First-principles data

ZnO, Cu-N pair (Cu_Zn–N_O), charge 0, spin 1, about C1 symmetry, nucleus: Cu with 1 N at 1.82 Å and 3 O at 1.98 to 2.02 Å, part of the defect and with the most spin; DD-PBE0 on HSE06 geometries (remark: not checked against measurements); nuclear quadrupole coupling constant e²qQ/h of ⁶³Cu: -113 MHz